HSE06 on r2SCAN geometries gives a Ga atom (bonded to 4 O; 2.24 Å from the defect) at interstitial H (charge -1; as a hydroxyl; nearest metals Zn at 2.2 Å, Ga at 2.2 Å, Ga at 2.6 Å, Zn at 2.8 Å and In at 3.1 Å) in amorphous form of InGaZnO₄ (remark: such values missed their lab check; a learned potential made the glass; metals trap two of the electrons, and in HSE06 such forms are almost never as stable as charge +1; includes a lasting rearrangement of the glass) a quadrupole interaction constant C_Q of the ⁷¹Ga nucleus of 6.9 MHz.